First-principles data

Calculations on P63/mmc TaS2(0001) on P-3m1 Ti2O(01-11), fit 4 with r2SCAN+rVV10 yield a work of separation of 2.46 J/m², a shortest distance across of 2.39 Å and a contact potential of 2.52 eV.